4H-SiC/a-Mg0.9La0.1O0.64N0.27 interface by DFT (r2SCAN) (remark: a learned potential made the glass) -> density ρ of the insulating film 3.330 g cm⁻³, ε∞ of the gate dielectric 3.867
HfRh/O-terminated diamond(001) by r2SCAN with HSE06 band edges (remark: this method failed its lab check) -> Schottky barrier to the conduction band 3.33 eV, Schottky barrier to the valence band 1.97 eV